DFT results

crystal & space group & case & theory & remark & result \\
\hline
monoclinic hafnium oxide & P2$_1$/c, monoclinic & Mg$_{Hf}$–W$_{Hf}$ pair, in its lowest form at each charge & DFT-r2SCAN & not checked against measurements & relaxation volume (charge 0) -6.1 Å³; slope of the formation energy with tensile biaxial strain in the (001) plane (charge 0) 105 meV/%; slope of the formation energy with tensile strain under uniaxial stress along [100] (charge 0) 27 meV/% \\
V_O with added N near the a-Al$_2$O$_3$/a-InGaZn$_4$O$_7$ interface & - & 6.4 Å into the amorphous InGaZn4O7 from interface 1 & TASK & one site in one model; a metastable level in HSE06; the glass itself may hold the carrier; includes a wider rearrangement of the stack; the same calculation in HSE06 missed its lab check & transition level above valence band of amorphous InGaZn4O7 (+3/+2) 0.65 eV \\
gas-phase formation of RuO(C$_2$H$_5$)F$_3$ and Al(C$_2$H$_5$)$_2$F from RuOF$_4$ and Al(C$_2$H$_5$)$_3$ via ligand exchange & - & - & ωB97X-D3(BJ) & - & Ru-C distance (new bond in the first product) 2.04 Å; Ru-C Mayer bond order (new bond in the first product) 0.95; Hirshfeld charge on the Ru in the first product 0.87 e; Al-F distance (new bond in the second product) 1.67 Å; Al-F Mayer bond order (new bond in the second product) 1.06; Hirshfeld charge on the Al in the second product 0.63 e \\
the reaction SiH3N(CH3)2* → SiH2N(CH3)2* + H* on Si-terminated PtSi(011) (axes b < a < c) precovered with 15.8 Si per nm² & - & 1.58 nm² cell & r2SCAN+rVV10//rev-vdW-DF2 & the same calculation in rev-vdW-DF2 missed its lab check on clean surfaces' barriers; the surface itself rearranges; the search may have missed a lower arrangement of the layer & activation barrier from the adsorbed reactant 0.75 eV; energy of the transition state relative to the gas-phase reactant -0.41 eV \\
regular Hf-O bond in the interfacial region of orthorhombic Hf$_{0.5}$Zr$_{0.5}$O$_2$(100) on amorphous Al$_2$O$_3$ & - & 0.0 Å into the amorphous Al2O3 from interface 1, total charge 0, reaction: among the atoms of Hf-O + H2, a step that breaks Hf-O and H-H and forms Zr-H, Al-H and O-H & r2SCAN+rVV10 & one path at one site in one model; a more direct path may be much lower; more than one step, with one saddle converged; not checked against measurements & forward barrier 1.99 eV; reverse barrier 1.33 eV \\
(010) β-Ga$_2$O$_3$ hydroxylated to 5.8 bridging and 5.8 terminal OH/nm² & - & C atom (in C11H25HfN3; bonded to H, 2 C and Hf; one of 5 alike) of reacted HfCp(NMe2)3 (turned into C11H25HfN3 (with H2 from the slab, on O)), coverage 0.73 per nm² & r2SCAN on r2SCAN+rVV10 geometries & other products may be lower & Bader charge of C (ground state) -0.25 e; Bader charge of C (with the core hole, counting its charge) -1.29 e; adsorbate's gain of Bader electrons with the core hole (which overstates the charge transfer) 0.13; range of the initial-state C 1s shifts over the like atoms (highest less lowest) 0.44 eV \\
orthorhombic iridium monosilicide & Pnma, orthorhombic & Ar$_{i}$, most stable site, Ar next to 4 Ir and 5 Si, host Si/Ir displaced off the lattice sites & DFT-r2SCAN & - & vibrational energy ħω of Ar in the fixed host (lowest of three modes) 23 meV; vibrational energy ħω of Ar in the fixed host (middle of three modes) 25 meV; vibrational energy ħω of Ar in the fixed host (highest of three modes) 35 meV \\
gas-phase conversion of Nb(OH)Cl4 to Nb(OH)2Cl3 via protonolysis by H2O with release of HCl & - & - & transition-state theory with Eckart tunneling on ωB97M-V//ωB97X-D3(BJ) & this method missed its lab check on rates & log10 of the rate constant in cm³ molecule⁻¹ s⁻¹ (100 °C, high-pressure limit) -14.7; log10 of the rate constant in cm³ molecule⁻¹ s⁻¹ (200 °C, high-pressure limit) -14.5; log10 of the rate constant in cm³ molecule⁻¹ s⁻¹ (300 °C, high-pressure limit) -14.3; log10 of the rate constant in cm³ molecule⁻¹ s⁻¹ (400 °C, high-pressure limit) -14.1 \\
cubic ruthenium monosilicide & Pm$\bar{3}$m, cubic & vacancy-mediated Mn diffusion, on Si's site, paired with a vacancy of Si & PBEsol on r2SCAN geometries & the same calculation in r2SCAN missed its lab check; may not be converged with the cell's size & activation energy of diffusion at a fixed vacancy concentration 3.36 eV \\
cubic platinum dialuminide & Fm$\bar{3}$m, cubic & fluorite-type structure, in biaxial tension in (110), equal strains in the plane, free along its normal & DFT-r2SCAN & - & strain normal to the plane (at 0.8% biaxial strain) -0.9 %; strain normal to the plane (at 2% biaxial strain) -2.4 %; strain normal to the plane (at 3% biaxial strain) -3.9 % \\
hydroxylated α-Al2O3(0001), with 15.3 bridging OH per nm² & - & band of the O-H stretch of hydrogen-bonded OH bonded to two Al (the higher in wavenumber of 2 such; 3 modes per cell) at the reacting site after the step O-H* + Si(nPr)Cl3 → O-Si(nPr)Cl2* + HCl, 1.4 nm² cell & DFT-PBEsol & not checked against measurements; the product may have lower forms; rough, from few k-points & infrared intensity (per cell, summed over both in-plane directions) 1100 km/mol \\
distorted cubic TaN(100) without adsorbates & - & surface Ta atom (bonded to 5 N, and to Cl of the adsorbate; 0.7 Å below the adsorbate-free surface's top heavy atom; one of 2 alike) beside intact adsorbed MoOCl4, coverage 0.65 per nm² & PBEsol ΔSCF on r2SCAN+rVV10 geometries & its lab check passed, but had no case like this; the thin slab distorts; the surface is metastable, as it has a lower form; partly dissociated, with a bond stretched by over 18%; the slab is probably too thin, so it may be 0.4 eV off; its calibration, in a metal, may not carry over; at best metastable, as a reacted form is lower & core-level Ta 4f7/2 binding energy (from the Fermi level, calibrated to one measured line) 23.90 eV \\